- Nb on Al's site in a stack of amorphous Al2O3 between Ru(0001) electrodes, 2.1 Å from the electrode's outer plane at interface 1, at a site bonded to 3 O + 2 Ru, 10.5×10¹³ per cm²: PBEsol (remark: one site in one model) number of electrons transferred from the defect to the electrode (Bader) 0.15, charge state of the Nb atom by Bader charge partitioning 1.81 e